ordered Ta₀.₅Nb₀.₅Ru₃ (I4/mmm, No. 139), neutral missing tantalum atom, 32-atom cell, from the pure elements
functional: r²SCAN+SOC
remark: doubtful: it includes the strain energy of another functional's geometry
defect formation energy: 4.5 eV

Ge2 Nb2 Sc1 Y1 (P4mm, No. 99), neutral missing germanium atom (next to 4 Nb, 1 Sc and 4 Y), 24-atom cell, from the pure elements
functional: SCAN
remark: doubtful: it includes the strain energy of another functional's geometry
defect formation energy: 3.8 eV

Ag1 Ca1 Sr1 (I4mm, No. 107), neutral missing calcium atom, 27-atom cell, from the pure elements
functional: MACE-MPA-0 (machine-learned potential)
defect formation energy: 0.9 eV

Pb7 Se1 Te6 (P1̄, No. 2), neutral missing lead atom (site 1 of 4), 28-atom cell, from the pure elements
functional: GGA-PBEsol
remark: doubtful
defect formation energy: 1.8 eV

Al3 N7 Sc4 (Cm, No. 8), neutral missing scandium atom (site 1 of 4), 42-atom cell, from the pure elements
functional: LDA
remark: doubtful: it includes the strain energy of another functional's geometry
defect formation energy: 9.4 eV

Ir1 Na1 O6 Pb2 (R3, No. 146), neutral missing sodium atom, 40-atom cell, from the pure elements
functional: GGA-PBEsol
defect formation energy: 3.2 eV

O1 Y3 Zr1 (Pm3̄m, No. 221), neutral missing zirconium atom, 40-atom cell, from the pure elements
functional: OFR2
remark: doubtful: it includes the strain energy of another functional's geometry
defect formation energy: 0.9 eV

Al1 As1 In1 P1 (P4̄m2, No. 115), neutral aluminum on the arsenic site, 32-atom cell, from the pure elements
functional: r²SCAN
defect formation energy: 3.2 eV

AgCu4Zn8 (C2/m), neutral Zn vacancy (site 3 of 4), 26-atom cell, from the pure elements
functional: LDA
remark: doubtful: it includes the strain energy of another functional's geometry
defect formation energy: 1.4 eV

Bi2Sb2STe5, neutral Bi vacancy (next to 2 S and 4 Te) in a sheet, 20-atom cell, from the pure elements
functional: r²SCAN+D3(BJ)
remark: doubtful: it includes the strain energy of another functional's geometry
defect formation energy: 1.9 eV

Hf1 N5 Nb1 Zr3 (R3m, No. 160), neutral missing zirconium atom (site 1 of 3), 30-atom cell, from the pure elements
functional: rev-vdW-DF2
remark: doubtful: it includes the strain energy of another functional's geometry
defect formation energy: 2.8 eV

Al3 Mo2 Zn9 (P3̄m1, No. 164), neutral missing molybdenum atom, 42-atom cell, from the pure elements
functional: HSE06
remark: doubtful: it includes the strain energy of another functional's geometry
defect formation energy: 3.0 eV